r2SCAN+rVV10 on rev-vdW-DF2 geometries run on clean (0001) facet of α-phase Al2O3, ordered monolayer of the phosphonic acid C11H25O3P (R-PO(OH)2 → RPO3H* + H*, R = undecyl, H* on a surface anion), packing density 5.11 molecules/nm², 1 per supercell (remark: not checked against measurements; protons moved, so the layer isn't quite the equation's product; includes a rearrangement of the surface) finished: ΔE_rxn per molecule (vs uncoated surface + gas, negative if favourable) = -4.55 eV
r2SCAN+rVV10 on rev-vdW-DF2 geometries run on bare W(110), ordered monolayer of the alcohol C4H10O (R-OH → RO* + ½ H2, R = butyl), 4.72 molecules per nm², 1 per cell (remark: not checked against measurements) finished: ΔE_rxn per molecule (vs uncoated surface + gas, negative if favourable) = -1.80 eV, bare-substrate work function = 5.02 eV